Computed values

compound & space group & case & theory & remark & result & measured \\
\hline
beta-quartz silicon(IV) oxide & - & - & PBE & doubtful: it includes the strain energy of another functional's geometry & energy relative to the Pccn structure -5.02 meV/atom & - \\
tetragonal Fe₂Co₂N & P4/mmm, tetragonal & - & PBE & - & lattice constant a 3.778 Å; lattice constant c 3.694 Å; density 7.671 g/cm³; mean distance to the nearest neighbour 2.023 Å; shortest distance from N to its first shell of neighbours 1.847 Å; longest distance from N to its first shell of neighbours 1.889 Å & - \\
monoclinic GeSi₃O₈ & C2/m, monoclinic & -1% equibiaxial strain in (100) & rigid-ion Morse (force field) & - & energy relative to the unstrained cell 3.286 meV/atom; mean in-plane stress, positive in tension -6.165 GPa & - \\
MgF2 & Pa-3 & - & PBE & - & lattice constant a 5.001 Å; density 3.309 g/cm³; mean distance to the nearest neighbour 2.042 Å; shortest distance from Mg to another atom 2.042 Å & MgF2 (sellaite, P42/mnm): density = 3.148 g/cm³ (artificial material) \\
monoclinic In₂SiGeO₇ & Cm, monoclinic & +1.6% uniaxial strain parallel to [001] & PBE & - & calculated band gap 2.54 eV & - \\
molybdic oxide & - & 2D sheet & HSE03 & - & ionization potential 9.42 eV & - \\
6H-zinc(II) sulfide & P6₃mc, hexagonal & - & PET-OMat-S (machine-learned potential) & - & bulk modulus 70 GPa & ZnS (phase not stated): bulk modulus = 76.37 GPa \\
cubic potassium hexabromoselenate(IV) & Fm3̄m, cubic & -2% uniaxial strain parallel to [111] & PBE & doubtful & hole mass (harmonic mean over directions) 1.132 m_e & - \\
rhombohedral GaBP₂ & R3m, rhombohedral & - & r²SCAN & without LO-TO splitting & highest zone-center phonon frequency 729 cm⁻¹ & - \\
monoclinic In₃P₂As & Cc, monoclinic & ε = +1% along [001], all other strain components zero & PBEsol & - & energy relative to the unstrained cell 0.768 meV/atom; uniaxial stress, positive in tension 1.084 GPa & - \\
tetragonal Cs₃NbO₈ & I4̄2m, tetragonal & - & SevenNet-l3i5 (machine-learned potential) & - & elastic constant C44 5.48 GPa & - \\
TiZrC2 & P63mc & - & PET-OMat-S (machine-learned potential) & - & shear modulus (Hill average) 43.32 GPa; Young's modulus (Hill average) 118.5 GPa; elastic constant C11 221.6 GPa; elastic constant C12 189.2 GPa; elastic constant C13 94.20 GPa; elastic constant C33 187.5 GPa & - \\
LuTiSi & P4/nmm & - & MACE-MPA-0 (machine-learned potential) & - & lowest optical phonon at the zone centre (negative if imaginary) 81.86 cm⁻¹ & - \\
rock-salt zinc monoxide & Fm3̄m, cubic & +0.8% equibiaxial strain in (001) & PBE+D3(BJ) & - & calculated smallest direct gap 2.031 eV & unstrained ZnO (wurtzite, P63mc): band gap = 3.2 eV \\
tetragonal BaCuSnO₄ & I4mm, tetragonal & - & r²SCAN & doubtful & density of states within about 0.2 eV of the Fermi level 0.111 states/eV per atom & - \\
TaW2Mo3N6 & P3m1 & - & PET-OMAD-S (machine-learned potential) & - & formation energy -0.36 eV per atom & - \\
Mg2HgS2Se & P3m1 & on the lattice of Cd2HgS2Se & PBEsol & - & mean distance to the nearest neighbour 2.551 Å; mean distance from the Mg site to its 4 nearest neighbours 2.543 Å & - \\
tetragonal Nb₄TaN₅ & I4/mmm, tetragonal & - & PBEsol & - & density 9.824 g/cm³; mean distance to the nearest neighbour 2.167 Å; lattice constant a 3.089 Å; lattice constant c 22.05 Å; mean distance from the Ta site to its 6 nearest neighbours 2.163 Å & - \\
monoclinic In₄Al₂N₃As₃ & Cm, monoclinic & in the In₄Al₂N₃P₃ lattice & PBE & - & mean distance to the nearest neighbour 2.132 Å; mean distance from the As site to its 4 nearest neighbours 2.485 Å & - \\
tetragonal Ba₃Sr₂Bi₃ & P4̄m2, tetragonal & - & MACE-MPA-0 (machine-learned potential) & - & volume 43.6 Å³ per atom & - \\
rhombohedral In₂Al₃NAs₄ & R3m, rhombohedral & - & r²SCAN & doubtful: it includes the strain energy of another functional's geometry & formation energy -0.38 eV per atom & - \\
tetragonal Ba₃ZnP₂S & P4/mmm, tetragonal & - & HSE06@PBE & - & calculated band gap 0.99 eV & - \\
InGa2Al3P6 & Cm & - & PBEsol+D3 & doubtful & mean electron effective mass 0.32 electron masses & - \\
orthorhombic Ag₂In & Amm2, orthorhombic & - & vdW-DF & - & density of states within about 0.2 eV of the Fermi level 0.321 states/eV per atom & - \\